DFT results

Compound, Symmetry, Case, experimental value, Method, Remark, Result
NdNiBi, F-43m, -, -, DFT-PBEsol, -, theoretical E_gap 0.0 eV
AgCu2O4, P2/m, -, -, PBEsol+DMFT, -, largest screened d-shell local moment in the paramagnetic phase 0.186 Bohr magnetons; largest instantaneous d-shell magnetic moment 0.836 Bohr magnetons; QP mass enhancement 1.431
Sr4CuO5, I4/m, -, -, MACE-MPA-0 (machine-learned potential), -, lowest Γ-point phonon frequency excluding acoustic modes (imaginary reported as negative) -169.4 cm⁻¹
Zr2Hf4TaMoGe4, I4mm, -, -, DFT-r2SCAN, -, density of states within about 0.4 eV of the Fermi energy 0.652 states/eV per atom; elastic stiffness constant C11 216.0 GPa; elastic stiffness constant C12 87.03 GPa; elastic stiffness constant C13 96.13 GPa; elastic stiffness constant C33 286.5 GPa; elastic stiffness constant C44 -58.13 GPa
Rb4BeAsP, Cm, -, -, optB88-vdW, -, theoretical E_gap 0.7 eV
C6H12N3OP, R3m, at 4 GPa, -, HSE06+D3, -, relative change in volume ΔV/V0 -14.00 %
CaTiGe2O7, C2, -0.5% biaxial strain in the (001) plane, -, DFT-PBEsol, -, theoretical smallest direct gap 3.260 eV
Ir8Ni3, C2/m, at 5 GPa, -, DFT-PBEsol, -, density of states within about 0.4 eV of the Fermi energy 1.153 states/eV per atom
PdCo2Sn2, Pmma, -, -, DFT-PBEsol, -, E_form -0.3 eV per atom
W6CoMn2Ni3, P4mm, -, -, DFT-PBEsol, doubtful, density of states within about 0.4 eV of the Fermi energy 0.899 states/eV per atom; maximum site-projected spin moment 1.776 Bohr magnetons
Ga4AlInN6, R3, (11-20) in-plane biaxial strain of -1%, -, DFT-PBEsol, -, strain energy per atom 2.734 meV per atom; average in-plane stress (tensile positive) -3.607 GPa
MgBe2Zn3Te6, P3m1, -, -, SevenNet-l3i5 (machine-learned potential), -, K0 43 GPa
La3TaS7, Cmcm, +3% biaxial strain in the (001) plane, -, DFT-HSE06, -, theoretical smallest direct gap 1.943 eV; strain energy per atom 16.95 meV per atom; average in-plane stress (tensile positive) 3.673 GPa
AuAs3O8, C2/m, -, -, DFT-PBEsol, doubtful, hole conductivity effective mass (directional harmonic mean) 3.402 m₀
TaNbPd4, Cmmm, -, -, DFT-r2SCAN, -, distance from Nb to its farthest first-shell neighbor 2.838 Å
spinel CuCr2Te4, -, noncollinear tetrahedral spin configuration, "CuCr2Te4 (normal spinel, Fd-3m): saturation moment per atom 0.704 μB", DFT-PBEsol, -, magnetization M 0.0 Bohr magnetons per atom
La3Cu3Bi4, I-43d, -, -, DFT-PBEsol, -, atomic volume 25 A^3/atom
AgZn5, P-62m, -, -, DFT-r2SCAN, -, atomic volume 15 A^3/atom
BaSrPt, P4/nmm, -, -, PET-MAD-S 1.6 (machine-learned potential), -, lowest Γ-point phonon frequency excluding acoustic modes (imaginary reported as negative) 33.96 cm⁻¹
Ca3In3Si2TaO14, P321, -, -, MACE-MPA-0 (machine-learned potential), -, lowest Γ-point phonon frequency excluding acoustic modes (imaginary reported as negative) -84.17 cm⁻¹
SrSnO3, Imma, +2.4% uniaxial strain along [010], -, GLLB-SC, -, conduction-band effective mass 0.34 m₀
Pt16BiP, C2/m, -, -, DFT-HSE06, -, E_form -0.1 eV per atom
BaMn2F6, P-31m, -, -, DFT-r2SCAN, -, conduction-band effective mass 0.53 m₀
LuHBrI, P-3m1, "P-3m1 ordered phase, 15% dissimilar pairs", -, HSE06+D3, -, theoretical E_gap 3.9 eV